Computed values

Cu6AgGa6 [Immm] by DFT-r2SCAN => volume per atom 14.0 Å³ per atom
Na2AgUCl8 [No. 10] by r2SCAN+U => volume per atom 28.5 Å³ per atom
CuCoCrO4 [No. 91] by r2SCAN+U => volume per atom 9.7 Å³ per atom
Zr3Pt4Si4 [No. 71] by DFT-r2SCAN => volume per atom 16.2 Å³ per atom
RbHg2InTe4 [No. 23] by r2SCAN+rVV10 => volume per atom 37.6 Å³ per atom
Ca5Al2As6 [Pbam] by DFT-r2SCAN => volume per atom 23.9 Å³ per atom
La5Ru2Ag2 [No. 64] by DFT-r2SCAN => volume per atom 27.4 Å³ per atom
HfZrCN [No. 160] by DFT-r2SCAN => volume per atom 12.3 Å³ per atom